Calculated properties

Task: estimate the PBE result for PbSnSr6O2 [Fm-3m, no. 225].
Answer: elastic-constant Debye temperature TD 278.5 K

Q: What does PET-OMAD-S (machine-learned potential) give for Ca4SeO3 [Pm-3m]?
A: The elastic-constant Debye temperature TD is 521.0 K.

Task: estimate the r2SCAN result for NbTaSi [P3m1, no. 156].
Answer: elastic-constant Debye temperature TD 268.6 K

Task: estimate the PBEsol result for Nb2Ta [I4/mmm, no. 139] (constrained to the TaMo2 lattice).
Answer: elastic-constant Debye temperature TD 286.2 K

Q: What does PBE give for CsLi3F4 [Pm-3m]?
A: The elastic-constant Debye temperature TD is 308.3 K.

Q: What does PBEsol give for tungsten aluminum boride MAB phase?
A: The elastic-constant Debye temperature TD is 556.2 K.

Q: What does PBEsol give for GaSrSiH [P3m1, no. 156] (ε_biax = +3.6% in the (0001) plane)?
A: The elastic-constant Debye temperature TD is 383.0 K.

Task: estimate the PBEsol result for GaYN2 [P-4m2, no. 115].
Answer: elastic-constant Debye temperature TD 340.3 K